Simulation summary

Formula & Symmetry & Case & Functional & Remark & Result \\
\hline
orthorhombic tungsten telluride & - & - & PBE+D3(BJ) & - & V/N 24.7 Å^3/atom \\
Li9Al4 & P-1 & (100) surface, 13.0 Å film & LDA & - & density of states within about 0.2 eV of the Fermi energy 0.405 states/eV per atom \\
lithium metavanadate & C2/c, No. 15 & - & WC & doubtful: it includes the strain energy of another functional's geometry & formation enthalpy -2.33 eV/atom \\
InGaAsSb & R3m, No. 160 & ε$_{biaxial}$ = +1.5%, strain plane (0001) in the ordered-cell basis & revTPSS & - & density of states within about 0.4 eV of the Fermi energy 0.101 states/eV per atom \\
(11-20) InGaPSb surface & P3m1, No. 156 & 4.2 Å thick film & SevenNet-0 (machine-learned potential) & - & surface energy γ 0.24 J/m^2 \\
TaNbAsP & Imm2 & - & PET-MAD-S 1.6 (machine-learned potential) & - & bulk modulus 163 GPa \\
ZrFe$_6$Si$_6$ & P6/mmm, No. 191 & - & MACE-MPA-0 (machine-learned potential) & not the ground state & shear modulus (VRH average) 100.3 GPa; Young's modulus (Voigt–Reuss–Hill average) 250.2 GPa; c$_{11}$ 305.5 GPa; c$_{12}$ 116.3 GPa; c$_{13}$ 66.94 GPa; c$_{33}$ 370.6 GPa \\
MgCdSeS & Cm, No. 8 & - & PBEsol & - & hole eff. mass (directional harmonic avg.) 0.427 m0; shear modulus (VRH average) 15.75 GPa; Young's modulus (Voigt–Reuss–Hill average) 43.04 GPa; highest Gamma-point phonon wavenumber of the calculated cell 319.4 cm⁻¹; mixing energy relative to MgCdS$_2$ and MgCdSe$_2$ in the P3m1 structure 6.271 meV per atom; Poisson's ratio (Voigt–Reuss–Hill average) 0.366 \\
HfZrTi$_2$O$_8$ & P2, No. 3 & - & PBEsol & doubtful: it includes the strain energy of another functional's geometry & formation enthalpy -3.28 eV/atom \\
delta′-dititanium nitride & I4$_1$/amd, No. 141 & substitutional carbon on the nitrogen site (C$_{\mathrm{N}}$), 1 out of 10 & PBEsol & - & density of states within about 0.4 eV of the Fermi energy 0.474 states/eV per atom \\
silicon diselenide & Ibam, No. 72 & neutral interstitial fluorine (F$_{\mathrm{i}}$), supercell size: 36 atoms & r2SCAN+D3(BJ)-ATM & - & total spin moment per cell 0.970 μ_B; largest local spin magnetic moment μ$_{spin}$ 0.143 μ_B \\
(100) PdNi$_3$ surface & Pmmn, No. 59 & 8.3 Å thick film & PBEsol & - & density of states within about 0.2 eV of the Fermi energy 1.963 states/eV per atom; spin polarization near E$_F$ -80.71 %; largest local spin magnetic moment μ$_{spin}$ 0.740 μ_B \\